Calculated properties

compound	symmetry	system	experimental value	theory	remark	result
(103) tetragonal GdCo2Ga2 surface	I4/mmm, tetragonal	-	-	DFT (r2SCAN)	-	γ_surf 1.26 J m⁻²
orthorhombic Cu2SiO4	Fddd, orthorhombic	-	-	r2SCAN+U	-	mass density 4.90 g/cm3; energy above the lowest-energy combination of other phases 70 meV/atom
triclinic Li2IrTeSe5	P-1, triclinic	-	-	DFT (r2SCAN)	-	cell volume per atom 21.4 Å³/atom
monoclinic P2Se3	P21/c, monoclinic	no spin	-	r2SCAN+rVV10	-	E_f -0.07 eV per atom
B5AsN4	P1	-	-	r2SCAN+rVV10	-	E_f -0.90 eV per atom
orthorhombic IrWO5	Pnna, orthorhombic	-	-	r2SCAN+rVV10	the magnetic order is undecided	magnetization M 0.14 μB/atom
trigonal In2S3	P3m1, trigonal	no spin	In2S3 (I41/amd): cohesive energy 3.45 eV per atom (heats of formation); In2S3 (β, I41/amd): density 4.61 g/cm³	r2SCAN+rVV10	-	mass density 4.51 g/cm3; cohesive energy (E_coh) 3.65 eV per atom
CuMoF5	P-1	-	-	r2SCAN+U	-	shear modulus G 22 GPa; modulus of elasticity 56 GPa
(113) orthorhombic WGe2 surface	Pnma, orthorhombic	-	-	DFT (r2SCAN)	-	γ_surf 1.87 J m⁻²
monoclinic AgCo(SeO3)2	P21/c, monoclinic	-	-	hybrid DFT (HSE06)	-	calculated E_g 2.06 eV
orthorhombic Y4CoSi2	Pnma, orthorhombic	-	-	DFT (r2SCAN)	-	mass density 4.79 g/cm3; energy above the lowest-energy combination of other phases 91 meV/atom; cohesive energy (E_coh) 4.90 eV per atom
ScSb3Te6	P-1	-	-	r2SCAN+rVV10	-	E_f -0.45 eV per atom
BaIn2BiSb	Pnma	(101) surface	-	r2SCAN+rVV10	-	ionization potential (IP) 3.84 eV
triclinic CuCoB2O5	P-1, triclinic	-	-	r2SCAN+U	-	cell volume per atom 9.8 Å³/atom
(211) cubic Ni2VGa surface	Fm-3m, cubic	no spin	-	DFT (r2SCAN)	-	workfunction 4.44 eV
BiAuSc2O6	I4/mcm	-	-	r2SCAN+rVV10	-	mass density 7.98 g/cm3; energy above the lowest-energy combination of other phases 145 meV/atom; cohesive energy (E_coh) 5.40 eV per atom; D(E_F) 0.19 per eV per atom
rhombohedral Mg4Co4MnAl4Ge3O24	R-3, rhombohedral	-	-	DFT (r2SCAN)	-	E_f -2.28 eV per atom
tetragonal RhPt3Zn4	P4/mmm, tetragonal	-	-	DFT (r2SCAN)	-	mass density 14.23 g/cm3; energy above the lowest-energy combination of other phases 14 meV/atom; cohesive energy (E_coh) 4.14 eV per atom; D(E_F) 0.19 per eV per atom
monoclinic CrHfTiO7	C2, monoclinic	-	-	r2SCAN+rVV10	-	magnetization M 0.00 μB/atom
trigonal Hg3BeS4	P31, trigonal	-	-	r2SCAN+rVV10	-	magnetization M 0.00 μB/atom
BiNbSbSe6	P21/m	-	-	r2SCAN+rVV10	without spin-orbit coupling	calculated E_g 0.08 eV
Cs2BaMn4P4	I4/mmm	-	-	hybrid DFT (HSE06)	-	calculated minimum vertical gap between the valence and conduction bands 1.22 eV
(100) B1 MnO surface	-	-	-	r2SCAN+U	-	γ_surf 0.80 J m⁻²
tetragonal AcInSeS	I-4m2, tetragonal	-	-	optB86b-vdW	-	mass density 6.07 g/cm3; energy above the lowest-energy combination of other phases 146 meV/atom